Calculated properties

At the transition-state theory with Eckart tunneling on PBE0-D3(BJ)//ωB97X-D3(BJ) level, the gas-phase reaction Hf(CH3O)Cl3 + CH3OH → Hf(CH3O)2Cl2 + HCl (remark: the same calculation in ωB97M-V missed its lab check on rates) shows a log10 of the high-pressure-limit rate constant (cm³ molecule⁻¹ s⁻¹) at 100 °C of -15.2, a log10 of the high-pressure-limit rate constant (cm³ molecule⁻¹ s⁻¹) at 200 °C of -15.0, a log10 of the high-pressure-limit rate constant (cm³ molecule⁻¹ s⁻¹) at 300 °C of -14.8 and a log10 of the high-pressure-limit rate constant (cm³ molecule⁻¹ s⁻¹) at 400 °C of -14.6.